First-principles data

| crystal | symmetry | case | functional | remark | result |
|---|---|---|---|---|---|
| As2 B1 Ga1 | I-42d | - | r2SCAN meta-GGA | - | calculated widest gap near the Fermi level 1.122 eV; calculated gap between filled and empty levels 1.122 eV |
| Ge1 Ni2 Zn2 | P-3m1 | (10-10) face, d<sub>slab</sub> = 13.6 Å | r2SCAN meta-GGA | - | surface energy 1.72 J/m² |
| C1 La5 S4 | - | (110)-oriented film, film thickness ~13 Å, {210}-oriented with respect to the parent cubic axes, Ce in place of the outermost La | DFT (PBEsol) | - | calculated band gap 0.00 eV |
| Pd4 W1 | R-3m | - | EAM (force field) | - | volume 15.5 Å³ per atom |
| stibnite Sb<sub>2</sub>S<sub>3</sub> | - | isolated sheet, number of layers: 1 | rev-vdW-DF2 | - | electron effective mass 0.21 electron masses |
| F1 Ga1 S1 | - | isolated sheet | r2SCAN+D3(BJ) | doubtful | electron affinity 3.25 eV |
| Cd3 Hg1 S3 Se1 | Cm | In<sub>Hg</sub>, substituted fraction x = 1/4 | r2SCAN+D3(BJ) | doubtful: it includes the strain energy of another functional's geometry | substitution energy -0.32 eV |
| Hf5 Si3 | P-31m | Pd<sub>Hf</sub> (15-fold site), substituted fraction x = 1/30 | r2SCAN meta-GGA | - | density of states within about 0.4 eV of the Fermi level 0.465 states/eV per atom |
| La3 O12 Ti4 | Amm2 | neutral Va<sub>La</sub> (site 1 of 3), 38-atom host supercell | SOGGA | - | density of states within about 0.4 eV of the Fermi level 0.397 states/eV per atom |
| Ge3 Ni5 | P6<sub>3</sub>/mcm | neutral Ni<sub>i</sub>, 32-atom cell, Ni-rich growth conditions | DFT-LDA | doubtful: it includes the strain energy of another functional's geometry | formation energy -0.66 eV |
| O4 Pb1 Zr1 | I4<sub>1</sub>md | (110) face, d<sub>slab</sub> = 9.8 Å | r2SCAN meta-GGA | - | ionization energy 7.91 eV |
| Hg1 S1 Te3 Zn3 | P3m1 | (11-20) face, d<sub>slab</sub> = 4.2 Å | HSE12s | doubtful: it includes the strain energy of another functional's geometry | surface energy 0.10 J/m² |
| Ta2 W3 | R-3m | - | r2SCAN meta-GGA | - | lattice constant a 4.526 Å; lattice constant c 14.05 Å |
| P1 S1 Y1 Zn1 | - | As<sub>S</sub> in a sheet, substituted fraction x = 1/8 | HSE06 hybrid DFT | - | calculated widest gap near the Fermi level 0.724 eV; calculated gap between filled and empty levels 0.711 eV; net spin moment of the cell 1 μB; largest spin moment on one atom 0.495 μB |
| Ga5 Ti2 | P4/mbm | - | HSE06 hybrid DFT | - | density of states within about 0.4 eV of the Fermi level 0.409 states/eV per atom |
| FrCuO | Cmcm | - | r2SCAN+D4 | - | electron effective mass 0.55 electron masses |
| Al1 Mg1 Sn2 Sr1 | I-4m2 | - | r2SCAN+D3(BJ)+SOC | - | density of states within about 0.4 eV of the Fermi level 0.316 states/eV per atom |
| F6 Ga1 Sn1 Tl1 | P3 | - | DD-PBE0 | - | calculated widest gap near the Fermi level 7.004 eV; calculated gap between filled and empty levels 7.004 eV |
| Ag5 Ca1 Mg1 | I-4m2 | - | MGGAC | doubtful | density of states within about 0.2 eV of the Fermi level 0.380 states/eV per atom |
| Nb1 Ta3 W4 | I4mm | - | WC | doubtful: it includes the strain energy of another functional's geometry | energy of mixing from NbW and TaW in the P4/nmm structure -0.291 meV/atom |
| Ca1 Hf1 Ni2 | P4/mmm | Cd<sub>Ca</sub>, with 25% cadmium | DFT (PBEsol) | - | density of states within about 0.4 eV of the Fermi level 0.600 states/eV per atom |
| Ge5 Mo3 Si3 V1 | Pm | neutral antisite vanadium on the Mo sublattice (site 1 of 3), 24-atom host supercell | r2SCAN meta-GGA | - | density of states within about 0.4 eV of the Fermi level 0.339 states/eV per atom |
| As1 La4 Te3 | I4/mmm | Cl<sub>Te</sub> (site 1 of 2), with 8.33% chlorine | r2SCAN meta-GGA | - | density of states within about 0.4 eV of the Fermi level 0.563 states/eV per atom |
| Ba4Zn2In | R-3m | (10-11) surface, 9.8 Å film | HISS | - | work function 2.15 eV |
| Ga1 In1 Se1 Ti6 | F-43m | - | PBEsol+DMFT | - | calculated band gap 0.20 eV |
| MgGd3AlS7 | P63 | neutral Al interstitial, 24-atom cell | r2SCAN meta-GGA | - | net spin moment of the cell 43 μB; largest spin moment on one atom 7.207 μB |
| Al3 Ga2 N5 | I4/mmm | (001) face, d<sub>slab</sub> = 10.3 Å | WC | doubtful: it includes the strain energy of another functional's geometry | surface energy 1.51 J/m² |
| Cd3 S3 Se1 Zn1 | Cm | - | r2SCAN meta-GGA | - | electron effective mass 0.15 electron masses |
| Ag3 Pd1 | Pmmn | neutral Pd<sub>Ag</sub> (site 2 of 2), 32-atom host supercell | r2SCAN+rVV10 | - | density of states within about 0.4 eV of the Fermi level 0.265 states/eV per atom |
| Ir1 P1 Zr2 | P2<sub>1</sub>/m | - | rev-vdW-DF2 | doubtful: it includes the strain energy of another functional's geometry | formation energy -1.11 eV per atom |
| Al1 C2 P1 V4 | P-6m2 | (11-20) face, d<sub>slab</sub> = 7.4 Å | HSE06 hybrid DFT | - | calculated band gap 0.00 eV |
| HgSnBi2 | Fm-3m | (110) surface, 13.5 Å film | r2SCAN+SOC | doubtful | density of states within about 0.2 eV of the Fermi level 0.444 states/eV per atom |